Computed values

Crystal & Symmetry & Functional & Remark & Result \\
\hline
Ag16Mg8ScGa7F56 & C2/m, #12 & HSE & - & calculated band gap with spin-orbit coupling 3.77 eV \\
Be16SnSi15As32 & I-4, #82 & r2SCANh & - & calculated band gap with spin-orbit coupling 1.67 eV; density 4.20 g/cm³; energy above competing phases 4 meV/atom \\
Cd8Sn4Ge3SiP16 & I-4, #82 & r2SCANh & - & calculated band gap with spin-orbit coupling 1.65 eV; density 4.64 g/cm³; energy above competing phases 4 meV/atom \\
LuAg16In7B8S32 & I-4, #82 & HSE & - & calculated band gap with spin-orbit coupling 2.20 eV; density 4.85 g/cm³; energy above competing phases 45 meV/atom \\
HfTe7S8O32 & P1, #1 & HSE & - & calculated band gap with spin-orbit coupling 4.13 eV; density 4.09 g/cm³; energy above competing phases 121 meV/atom \\
Ag12BiAl11Se12S12 & P1, #1 & r2SCANh & - & calculated band gap with spin-orbit coupling 2.17 eV; density 4.65 g/cm³; energy above competing phases 29 meV/atom \\
In18Mo2SeO36 & P-3, #147 & HSE & - & calculated band gap with spin-orbit coupling 3.28 eV; density 7.02 g/cm³; energy above competing phases 43 meV/atom \\
GaAl31Ge16Te16 & P2, #3 & HSEsol & - & calculated band gap with spin-orbit coupling 1.38 eV; density 4.07 g/cm³; energy above competing phases 1 meV/atom \\
Be8Ge7SiAs4P12 & P1, #1 & r2SCANh & - & calculated band gap with spin-orbit coupling 1.50 eV; density 3.73 g/cm³; energy above competing phases 6 meV/atom \\
Bi16Sc15SbO48 & R3 & r2SCANh & - & calculated band gap with spin-orbit coupling 2.42 eV; density 7.36 g/cm³; energy above competing phases 56 meV/atom \\
Bi12Sc11AlO48 & C2, #5 & r2SCANh & - & calculated band gap with spin-orbit coupling 2.45 eV; density 7.11 g/cm³; energy above competing phases 39 meV/atom \\
HgZn16Be15Se32 & I-4, #82 & B3LYP & - & calculated band gap with spin-orbit coupling 3.24 eV; density 4.82 g/cm³; energy above competing phases 26 meV/atom \\
Sr8Ta15NbO48 & P1, #1 & r2SCANh & - & calculated band gap with spin-orbit coupling 4.59 eV; density 7.53 g/cm³; energy above competing phases 0 meV/atom \\
In8GeSi7O28 & Cm, #8 & r2SCANh & - & calculated band gap with spin-orbit coupling 4.47 eV; density 5.14 g/cm³; energy above competing phases 2 meV/atom \\
BiIn31Te32S16 & Cm & HSEsol & - & calculated band gap with spin-orbit coupling 1.46 eV; density 5.35 g/cm³; energy above competing phases 52 meV/atom \\
Pb15HgO16 & Cm, #8 & HSE06+D3 & - & calculated band gap with spin-orbit coupling 2.59 eV; density 10.01 g/cm³; energy above competing phases 38 meV/atom \\
Mg15ZnSn16O48 & R3 & r2SCANh & - & calculated band gap with spin-orbit coupling 4.29 eV; density 5.75 g/cm³; energy above competing phases 15 meV/atom \\
ordered Ge0.125Si0.875O2 & P3121, #152 & HSE & - & calculated band gap with spin-orbit coupling 7.24 eV; density 2.76 g/cm³; energy above competing phases 15 meV/atom \\
Mg24GaAl15N32 & P1, #1 & r2SCANh & - & calculated band gap with spin-orbit coupling 4.11 eV; density 3.23 g/cm³; energy above competing phases 97 meV/atom \\
HgSn7(SCN)8F8 & Cm, #8 & HSE06+D3 & - & calculated band gap with spin-orbit coupling 2.55 eV; density 3.61 g/cm³; energy above competing phases 322 meV/atom \\
Ba7CaW16O48(TeO3)8 & Cm, #8 & HSE & - & calculated band gap with spin-orbit coupling 4.12 eV \\
YBi17In6O36 & P1 & r2SCANh & - & calculated band gap with spin-orbit coupling 3.10 eV; density 8.31 g/cm³; energy above competing phases 71 meV/atom \\
Ca11Sn(O2)6F12 & P1, #1 & HSE & - & calculated band gap with spin-orbit coupling 4.66 eV \\
Pb8ZrTi7O24 & Pm-3m & HSE & - & calculated band gap with spin-orbit coupling 2.77 eV; density 8.30 g/cm³; energy above competing phases 57 meV/atom \\
HgZn7Ge8Te8O48 & P312, #149 & PBE0 & - & calculated band gap with spin-orbit coupling 4.19 eV; density 6.34 g/cm³; energy above competing phases 6 meV/atom \\
LiAg7Ga8O16 & C2/m, #12 & r2SCANh & - & calculated band gap with spin-orbit coupling 2.11 eV; density 6.95 g/cm³; energy above competing phases 39 meV/atom \\
Na24Er7ScBr48 & P-1, #2 & HSE & 4f levels left out & calculated band gap with spin-orbit coupling 4.61 eV \\
BaCa3Ti4O12 & I4mm, #107 & HSE & - & calculated band gap with spin-orbit coupling 3.64 eV \\
BiGa17O18(AsO4)6 & P1 & r2SCANh & - & calculated band gap with spin-orbit coupling 3.06 eV; density 5.40 g/cm³; energy above competing phases 41 meV/atom \\
TlGa7Al24N32 & Cm & r2SCANh & - & calculated band gap with spin-orbit coupling 4.28 eV; density 4.32 g/cm³; energy above competing phases 48 meV/atom \\
In24Al7SbP32 & P-43m & HSEsol & - & calculated band gap with spin-orbit coupling 0.77 eV; density 4.38 g/cm³; energy above competing phases 38 meV/atom \\
Ga7Al24AsN32 & Cm & r2SCANh & - & calculated band gap with spin-orbit coupling 2.57 eV; density 4.03 g/cm³; energy above competing phases 62 meV/atom \\